A (1 1 0) slab of titanium mononitride (6.0 Å slab) was studied in DFT-PBEsol, where its mean nearest-neighbour distance equals 2.006 Å, its film thickness (nucleus to nucleus) equals 4.413 Å and its min. internuclear distance equals 1.970 Å.
Within DFT-PBEsol, a neutral missing arsenic atom (v_As) (site 3 of 3) in Al2AsP (P3m1, no. 156) (48-atom supercell) (remark: doubtful: the moment doesn't fit the electron count, so bands are partly filled on this k-mesh) is found to have a M_tot per cell of 0.778 μB and a largest local spin magnetic moment μ_spin of 0.051 μB.
Within rev-vdW-DF2, a sheet of VFeBr6 (R3) (1 layer) (remark: not the ground state) is found to have an E_vac − EF of 6.0 eV.
The (110) surface of β-SrSi2 (I41/amd) (6.2 Å film) was studied in PBE+D3, where its E_vac − EF equals 3.4 eV.
Within rev-vdW-DF2, Co2Fe (P-6m2, no. 187) is found to have a DOS near EF (about ±0.2 eV) of 1.576 states/eV per atom, a spin polarization near the Fermi level of 16.26 % and a largest local spin magnetic moment μ_spin of 1.567 μB.
A (1 0 0) slab of InN5Sc4 (I4/m, no. 87) (14.4 Å slab) was studied in DFT-PBE, where its mean nearest-neighbour distance equals 2.169 Å, its film thickness (nucleus to nucleus) equals 13.56 Å and its min. internuclear distance equals 2.014 Å.
A sheet of Ga2SeS (R3m) (1 layer) was studied in HSE06@PBE, where its theoretical direct gap Eg,dir equals 3.233 eV.
Within r2SCAN+rVV10, a sheet of SSeW (P-3m1, no. 164) (thickness of 2 layers) (remark: doubtful) is found to have a conduction band minimum below the vacuum level of 3.4 eV.